InSn₂Br₅ (space group I4/mcm), ion: Br, by: vacancy, directions: 1 / r²SCAN+rVV10 (on a learned potential's structures, which DFT didn't relax again where its forces were small, with any size correction from that potential's own relaxations) (remark: here with no correction for the supercell's size) / Br vacancy migration barrier along the lowest-energy path 0.411 eV
CdSnBr₄ (space group C2/m) / r²SCAN+rVV10 (on a learned potential's structures, which DFT didn't relax again where its forces were small, with any size correction from that potential's own relaxations) (remark: here with no correction for the supercell's size) / Br vacancy migration barrier along the lowest-energy path 0.399 eV